{"formula": "WSi2", "sg": "I4/mmm", "case": "dissolved Bi, rich limits set by the pure elements or spontaneous vacancies, ignoring other compounds", "xc": "RPBE on r2SCAN geometries", "remark": "the same calculation in r2SCAN missed its lab check; may not be converged with the cell's size; this route is in doubt", "W-rich equilibrium activation enthalpy of diffusion via V_Si, with its most stable site as the zero of energy [eV]": 1.21, "activation energy for Si-vacancy-mediated diffusion at equilibrium under Si-rich conditions, referenced to the most stable site [eV]": 1.66}
{"formula": "zirconium disilicide", "sg": "Cmcm, #63", "case": "Cd impurity, rich limits from the elemental reference phases or the onset of spontaneous vacancy formation, neglecting secondary compound phases", "xc": "optB86b-vdW on r2SCAN geometries", "remark": "the same calculation in r2SCAN missed its lab check", "Zr-rich equilibrium activation enthalpy of diffusion via V_Si, with its most stable site as the zero of energy [eV]": 1.22, "activation energy for Si-vacancy-mediated diffusion at equilibrium under Si-rich conditions, referenced to the most stable site [eV]": 2.22}